The (11-20) surface of MgCd4Te5 in R3m (6.9 Å film) was studied in PBEsol+D3 (remark: doubtful: it includes the strain energy of another functional's geometry), where its surface energy equals 0.47 J/m2.
Within DFT-HSE06, Pb3Sn2S2Te3 in Cm is found to have a theoretical widest gap near the Fermi level of 0.362 eV and a theoretical gap between filled and empty levels of 0.362 eV.